First-principles data

We ran PBEsol on CdTe (-1.5% biaxial strain in the (001) plane) and found that its mean biaxial stress (tension positive) is -0.618 GPa. We ran PBEsol on In2Ga8As5Sb5 (Cm, monoclinic) (+2% biaxial strain in the (001) plane) and found that its mean biaxial stress (tension positive) is 1.887 GPa. We ran PBEsol on CdZnGe4O10 (Amm2, orthorhombic) (-2.4% biaxial strain in the (001) plane) and found that its mean biaxial stress (tension positive) is -4.414 GPa. When t-PtBi2 (-3% biaxial strain in the (0001) plane) is calculated with r2SCAN, the mean biaxial stress (tension positive) is -3.428 GPa.